Simulation summary

## gaseous MnI3, name: manganese triiodide
ωB97X-D3(BJ) results
shortest Mn-I distance (center to ligand): 2.511 Å
longest Mn-I distance (center to ligand): 2.614 Å
smallest I-Mn-I angle: 76 degrees
largest I-Mn-I angle: 142 degrees